First-principles data

[PBEsol] Al₂Ru₃Ti in Cmmm: lowest zone-center optical phonon frequency (negative if imaginary) = 134.2 cm⁻¹
[r2SCAN] AlB₃N₄ in P4̄3m, neutral N vacancy (V_N), 64-atom supercell: mean radial displacement of the defect's first coordination shell (positive outward) = 0.021 Å, maximum atomic displacement in the host lattice = 0.437 Å